Q: What does r²SCAN+D3(BJ)-ATM give for the point defect As_Se (next to 1 Be) in MgBeSe2 (Cm, #8) (1 in every 24 substituted)?
A: The total spin moment per cell is 1 μ_B and the maximum spin magnetic moment on a single atom is 0.298 μ_B.

Q: What does DFT (PBEsol) give for the Ba3Au4Cu2(010) surface (C2/m, #12) (slab thickness = 9.2 Å)?
A: The N(E) within ~0.2 eV of EF is 0.341 states/eV per atom.

Task: estimate the DFT (r2SCAN) result for the point defect Na_Sr (9-fold site) in Sr5Ag2In (Fmmm, #69) (1 in every 20 substituted).
Answer: lattice parameter a 12.12 Å, unit-cell parameter b 12.13 Å, cell parameter along the c axis 15.82 Å, average distance from the dopant site to its 9 nearest neighbors 3.652 Å and per-atom volume change ΔV/V0 -1.090 %

Task: estimate the WC result for a thin (100)-oriented layer of Co2Pd2Ni5 (slab thickness of about 10 Å, indexed in the ordered cell, Co atoms nearest the surface replaced with Pt).
Answer: net magnetic moment μ 0.7 μB/atom

Q: What does HISS give for the BaRhPdSb2(100) surface (P4/nmm, #129) (slab thickness = 9.4 Å)?
A: The theoretical VBM–CBM gap is 0.0 eV.

Task: estimate the r²SCAN+SOC result for the (001) surface of Nb2VAu2 (I4/mmm) (7.6 Å film) (remark: doubtful).
Answer: N(E) within ~0.2 eV of EF 0.994 states/eV per atom

Q: What does hybrid DFT (HSE06) give for PuGa2 (Fd-3m, #227)?
A: The N(E) within ~0.4 eV of EF is 0.659 states/eV per atom, the DOS spin polarization near EF is 54.68 % and the maximum spin magnetic moment on a single atom is 5.240 μ_B.

Task: estimate the OFR2 result for ZrNi3Ge2 (P63/mmc, #194).
Answer: N(E) within ~0.4 eV of EF 0.634 states/eV per atom

Q: What does DFT (PBEsol) give for Ni2PtF8 (C2/m, #12) (remark: not the ground state)?
A: The bulk modulus is 81 GPa.

Q: What does DFT (r2SCAN) give for Sc3Si5 (P31m)?
A: The N(E) within ~0.4 eV of EF is 0.346 states/eV per atom.

Task: estimate the DFT (PBEsol) result for Y2PtSi (Amm2, #38).
Answer: transverse acoustic velocity vT in polycrystalline form 2.330 km s⁻¹ and Debye temperature from elastic constants 278.6 K

Task: estimate the optB88-vdW result for NaSbSeS (P2/m, #10).
Answer: volume 25 Å³ per atom

Q: What does DFT (r2SCAN) give for the neutral point defect V_Sn (site 2 of 2) in HfSnO4 (Pmmm, #47) (simulation box of 24 atoms) (remark: doubtful: the moment doesn't fit the electron count, so bands are partly filled on this k-mesh)?
A: The total spin moment per cell is 2.856 μ_B and the maximum spin magnetic moment on a single atom is 0.476 μ_B.

Task: estimate the SCAN+rVV10 result for the SrGaTaO5(010) surface (C2/c, #15) (slab thickness = 9.2 Å).
Answer: theoretical minimum direct band gap 1.893 eV

Task: estimate the r²SCAN+rVV10+SOC result for the neutral point defect V_Ge in In2SnGeTe4 (P2/m, #10) (simulation box of 32 atoms).
Answer: N(E) within ~0.4 eV of EF 0.376 states/eV per atom

Q: What does hybrid DFT (HSE06) give for a neutral F vacancy (next to 1 Ag) in SrAg2BiF8 (P-1) (36-atom cell)?
A: The N(E) within ~0.4 eV of EF is 0.359 states/eV per atom.